Zn at the Σ7 (321)[-111] symmetric tilt grain boundary in fcc Cu, substituting on the most open Cu site, one solute atom per 0.96 nm² / DFT (r2SCAN) (remark: this method missed its lab check) / segregation energy from substitutional solution in bulk copper (negative when the solute is bound) -0.13 eV
GaMe3 adsorbed on α-cristobalite SiO2(101) with 4.9 F per nm², coverage 0.61 per nm², intact / RPBE-D3//r2SCAN+rVV10 (remark: not checked against measurements) / adsorption energy E_ads (negative = exothermic) -0.36 eV
gas-phase electron-impact dissociative ionization e + InH2F → InH2⁺ + F + 2e / PBE0-D3(BJ)//ωB97X-D3(BJ) (remark: not checked against measurements) / 0 K thermochemical threshold energy 11.64 eV
amorphous Si3N4 with surface densities of 4.3 NH2 and 4.3 NH per nm², tricarbonyl(1,3-cyclohexadiene)ruthenium adsorbed, 1.16 nm² cell / r2SCAN+rVV10 (remark: one patch of a glass that a learned potential made; the slab has a lower form) / d_min(H_molecule–Si_surface) 2.97 Å / net QTAIM (Bader) charge of the adsorbed species -0.03 e
reaction CFI3(g) + e⁻ → CI3(g) + F⁻(g) / PBE0-D3(BJ)//ωB97X-D3(BJ) (remark: not checked against measurements) / 0 K thermochemical threshold energy 0.86 eV
OH-terminated amorphous InGaZnO4 (6.9 OH nm⁻²), F atom (bonded to Si; F-Si 1.66 Å) of intact adsorbed SiF4, coverage 0.86 per nm² / HSE06 ΔSCF on r2SCAN+rVV10 geometries (remark: not checked against measurements; one small patch, and a learned potential made the glass; the surface is metastable, as it has a lower form; a bond of the surface opens) / F 1s binding energy shift relative to F bonded to Si in gas-phase SiF4 -3.03 eV
tetragonal SnP, r2SCAN structure / r2SCAN+SOC / resistivity–mean free path product for transport along a, constant-λ approximation 8.98 ×10⁻¹⁶ Ω m² / c-axis ρ₀λ figure of merit in the constant-mean-free-path approximation 70.5 ×10⁻¹⁶ Ω m² / ρλ (constant λ, from direction-averaged σ) 12.7 ×10⁻¹⁶ Ω m²
bare molybdenum(110), reaction MoO2(acac)2 → C10H13MoO6* + H* (by C-H scission; MoO2(acac)2 = bis(acetylacetonato)dioxomolybdenum) at a full inhibitor layer of bis(dimethylamino)dimethylsilane (bound by SiMe2(NMe2)2 → SiC6H17N2* + ½ H2; 2.0 per nm²), 1.54 nm² cell, gas at 10 Pa / transition-state theory on optB88-vdW//r2SCAN+rVV10 (remark: not checked against measurements; a product has no bond to the surface, and might desorb; the inhibitors move aside, over an unknown barrier; with estimated vibrations) / log10 of the back-reaction rate constant in s⁻¹ at 250 °C 4.2
bare ruthenium(0001), reaction Hf(OtBu)4 → C16H35HfO4* + H* (by C-H scission; Hf(OtBu)4 = tetrakis(tert-butoxo)hafnium) at a full inhibitor layer of trimethoxy(propyl)silane (bound by Si(nPr)(OMe)3 → SiC6H15O3* + ½ H2; 1.9 per nm²), 1.57 nm² cell / r2SCAN+rVV10 (remark: an unconfirmed saddle; the inhibitors move aside, over an unknown barrier) / net Bader charge of the reacting C atom at the TS -0.16 e / net Bader charge of the reacting H atom at the TS -0.06 e
delta′-Ti2N, r2SCAN structure / LAK / areal ballistic conductance for transport normal to the (001) plane 0.337 ×10¹⁵ S/m² / areal ballistic conductance for transport normal to the (100) plane 0.446 ×10¹⁵ S/m² / areal ballistic conductance for transport normal to the (110) plane 0.473 ×10¹⁵ S/m² / areal ballistic conductance for transport normal to the (101) plane 0.438 ×10¹⁵ S/m² / areal ballistic conductance for transport normal to the (111) plane 0.461 ×10¹⁵ S/m²
clean (100) surface of TiN, reaction C2H3O2* → C2H3O* + O* at a full inhibitor layer of acetic acid (bound by AcOH → C2H3O2* + ½ H2; 5.6 per nm²), 1.78 nm² cell / rev-vdW-DF2//r2SCAN+rVV10 (remark: r2SCAN+rVV10 missed its lab check on layers' densities and losses; the products may lie far above their lowest places) / ΔEr (products adsorbed on the surface) 2.08 eV
conversion of adsorbed NH3 and adsorbed fluorine into adsorbed NH2 and adsorbed HF on Ir(111) / optB88-vdW//rev-vdW-DF2 (remark: the same calculation in rev-vdW-DF2 missed its lab check; a lower minimum lies just before the saddle) / E_act vs. separately adsorbed reactants 0.86 eV
otherwise Cl-terminated Si(001)-(2×1), reaction SiH2Cl2(g) → SiHCl2* + H* (dissociative adsorption) at the two atoms of one dimer (bare Si and bare Si), 2.36 nm² cell / transition-state theory on rev-vdW-DF2//r2SCAN+rVV10 (remark: r2SCAN+rVV10 missed its lab check on barriers) / log10 of the gas-surface reaction rate in s⁻¹ per free site at a reactant gas pressure of 1 Torr and 400 °C 2.2 / log10 of the gas-surface reaction rate in s⁻¹ per free site at a reactant gas pressure of 1 Torr and 600 °C 2.0 / log10 of the gas-surface reaction rate in s⁻¹ per free site at a reactant gas pressure of 1 Torr and 800 °C 1.9 / log10 of the gas-surface reaction rate in s⁻¹ per free site at a reactant gas pressure of 1 Torr and 1000 °C 1.9 / log10 k (s⁻¹) for barrier crossing from the adsorbed state, 400 °C 9.2 / log10 k (s⁻¹) for barrier crossing from the adsorbed state, 600 °C 9.9
GaAs, B dopant on an As site / DFT (r2SCAN) / Bader charge on B for defect charge state q = -2 -0.71 e
4H-SiC, diffusion of the N_C-V_C complex, path: the lowest for long-range travel within one plane, charge -1 / hybrid DFT (HSE06) (remark: a rival form or path lies close; not checked against measurements) / migration volume ΔVm = ∂Em/∂P 3.8 Å3 / strain derivative of the migration barrier for biaxial strain in the (001) plane (tensile positive) -297 meV/% / minimum strain derivative of the migration barrier over orientations, uniaxial stress along [100] (tensile strain positive) -220 meV/% / upper limit over orientations of the slope of hopping barrier versus tensile strain, uniaxial loading along [100] -57 meV/%
amorphous Al2O3 surface with an OH density of 7.2 nm⁻², reaction [C4H4N]* + MoCl5 → Cl* + [C4H4N]MoCl4 at a full inhibitor layer of pyrrole (bound by pyrrole + OH* → C4H4N* + H2O; 2.7 per nm²), less one molecule per cell,, 1.11 nm² cell, gas at 10 Pa / transition-state theory on r2SCAN+rVV10 (remark: not checked against measurements; from a constrained structure, not a true saddle; one patch of a glass that a learned potential made; the slab has a lower form; with estimated vibrations) / Ea(from adsorbed state, 400 °C) in the Arrhenius rate law 0.86 eV / log10 of the pre-exponential factor for the reaction from the adsorbed state in s⁻¹ at 400 °C 13.2 / log10 of the first-order rate constant for reaction of the adsorbed species, in s⁻¹, at 400 °C 6.8 / log10 of the reaction probability per surface collision at 400 °C 0.0
gas-phase dissociation Ru(cod)(CO)3⁻ (rearranged) → Ru(CO)3⁻ + cod, cod: 1,5-cyclooctadiene / ωB97M-V//ωB97X-D3(BJ) (remark: not checked against measurements) / ΔE_diss(0 K) 1.22 eV
bare (101)-oriented anatase TiO2 substrate, ordered monolayer of the sulfonic acid C6H6O3S (R-SO3H → RSO3* + H*, R = phenyl, H* on a surface anion) / r2SCAN+rVV10 on rev-vdW-DF2 geometries (remark: this kind of calculation missed its lab check) / grafting density giving the lowest per-molecule energy (of 2.58, 3.45 and 5.17) 2.58 molecules/nm²
YAG (Y3Al5O12) (Ia-3d), C on Al's site, on the 24d site with 4 O neighbours at a mean 1.77 Å, in the growth that favours it most, with chemical potentials relative to the elements of 0 eV for C and -4.81 eV for Al / r2SCAN with HSE06 band edges (remark: not checked against measurements) / formation energy (charge +1, Fermi level at VBM) -1.47 eV / formation energy (charge 0, Fermi level at VBM) 3.79 eV / formation energy (charge -1, Fermi level at VBM) 8.48 eV / formation energy for EF in the middle of the band gap 1.66 eV
adsorbate-free MgO(100), reaction MgCl2* + PMe3(g) → MgCl2(PMe3)* at a top Mg atom (originally bonded to 5 O), 1.41 nm² cell / ωB97M-V//r2SCAN+rVV10 (remark: not checked against measurements; a state may be metastable) / reaction energy of the ligand uptake step -0.91 eV
a-In–Ga–Zn–O with cation ratio In:Ga:Zn = 3:1:2, O atom (bonded to 4 In; 2.97 Å from the defect) at interstitial H (charge -1; as H on metal; nearest metals In at 1.8 Å, In at 2.1 Å, Zn at 2.6 Å, Ga at 3.1 Å and In at 3.2 Å) / LAK on r2SCAN geometries (remark: such values missed their lab check; a learned potential made the glass; usually not the lowest form at this charge) / ¹⁷O NMR quadrupolar coupling parameter C_Q -2.27 MHz
reaction of adsorbed Al(C2H5)3 with adsorbed Ti(CH3)Cl3 to give adsorbed Al(C2H5)3Cl and adsorbed Ti(CH3)Cl2 on Al-terminated γ-TiAl(110) / harmonic transition-state theory on RPBE//rev-vdW-DF2 (remark: the saddle is only one stage's, and another may be higher; DFT didn't follow the whole path) / base-10 logarithm of the per-site forward rate constant in s⁻¹ at 200 °C and unit coverages 10.1 / base-10 logarithm of the per-site forward rate constant in s⁻¹ at 300 °C and unit coverages 10.9 / base-10 logarithm of the per-site forward rate constant in s⁻¹ at 400 °C and unit coverages 11.4
PtSe2 on SnS2 (antiparallel heterobilayer, AbC AcB stacking), sites lettered from the bottom, anions in capitals, strained to a common lattice / r2SCAN+rVV10 (remark: not checked against measurements) / calculated band gap 0.78 eV
monolayer penta-PdSe2 (free-standing) containing C_Se / rev-vdW-DF2 (remark: a lower bound, as the guest's own compounds aren't counted; not checked against measurements) / charge-neutral formation energy, Se-rich limit, C from graphite 3.07 eV / charge-neutral formation energy, Pd-rich limit, C from graphite 2.88 eV